Crystal; Space group; System; Functional; Remark; Resistivity at 300 K [μΩ cm]
Ca2PdAuP2; P-6m2, hexagonal; -; DFT-PBEsol; -; 15.9
AlB2P3; P3m1, trigonal; at a pressure of 5 GPa; DFT-PBEsol; doubtful; 98.3
TaIr2Cu; I4/mmm, tetragonal; -; DFT-r2SCAN; -; 11.6
CaHfGa; P4/nmm; -; DFT-r2SCAN; -; 60.3
Mg3Sc2Ru; P4/mmm; -; DFT-PBEsol; -; 9.7
TaIr3; P63/mmc, hexagonal; fixed TaNi3 cell; DFT-PBEsol; -; 3.9
Y2MgAl; P4/mmm, tetragonal; fixed Y2ZnAl cell; DFT-PBEsol; -; 54.5
ScZr3; P-6m2, hexagonal; -; DFT-PBEsol; -; 69.0
VNbW2C2; Pm, monoclinic; fixed TaNbW2C2 cell; DFT-r2SCAN; -; 17.1
Ta2Sn; I4/mmm, tetragonal; -; DFT-r2SCAN; -; 19.1
TiWCAs; P63mc, hexagonal; -; DFT-PBEsol; -; 27.9
WGeSi; P4/mmm, tetragonal; -; DFT-PBEsol; -; 21.8
YRh3P; I4mm; -; DFT-PBEsol; -; 25.9
La2Al2S; R-3m; on the lattice of La2Al2Se; DFT-r2SCAN; -; 65.5
MoPtNi2; Pmm2, orthorhombic; -; DFT-PBEsol; -; 13.1
MoP; I41md, tetragonal; -; DFT-PBEsol; -; 26.3